DFT results

cubic NaNi2 (Fd-3m, No. 227)
functional: PBEsol
spin polarisation near the Fermi level: -20.52 %
shear modulus (Hill average): 57.28 GPa
Young's modulus (Hill average): 144.0 GPa
elastic constant C11: 166.1 GPa
elastic constant C12: 65.07 GPa
elastic constant C44: 62.27 GPa

cubic Mo4GaSe8 (F-43m, No. 216), -0.8% biaxial strain parallel to (001)
functional: PBEsol
remark: doubtful: the smearing may have much effect on the result
spin polarisation near the Fermi level: -19.65 %
largest spin moment on one atom: 0.162 μB

tetragonal Ce2BiO2 (I4/mmm, No. 139), +3% biaxial strain parallel to (100), zero out-of-plane strain
functional: PBEsol
spin polarisation near the Fermi level: 87.59 %
largest spin moment on one atom: 0.632 μB
energy relative to the unstrained cell: 15.77 meV/atom
mean in-plane stress, positive in tension: 4.049 GPa

Ni6GaAl (P4/mmm), at 1.5 GPa
functional: PBEsol
spin polarisation near the Fermi level: -39.21 %
largest spin moment on one atom: 0.245 μB

tetragonal Sr3HfRuO7 (I4mm, No. 107), +0.8% biaxial strain parallel to (001)
functional: PBE
spin polarisation near the Fermi level: -51.86 %
largest spin moment on one atom: 1.512 μB
mean in-plane stress, positive in tension: 2.066 GPa

cubic triiron silicide (Pm-3n, No. 223)
functional: PBE
spin polarisation near the Fermi level: -11.08 %
largest spin moment on one atom: 2.184 μB
experiment: Fe3Si (DO3, Fm-3m): ordered moment = 2.3 μB (for Fe, B site, neutron diffraction)

trigonal VPtSSe3 (P3m1, No. 156), -4.5% biaxial strain parallel to (0001)
functional: PBE+D3(BJ)
spin polarisation near the Fermi level: 37.24 %
largest spin moment on one atom: 1.112 μB
energy relative to the unstrained cell: 34.07 meV/atom
mean in-plane stress, positive in tension: -5.399 GPa

tetragonal Ti4Co5Ni (P4/mmm, No. 123)
functional: LDA
spin polarisation near the Fermi level: -9.81 %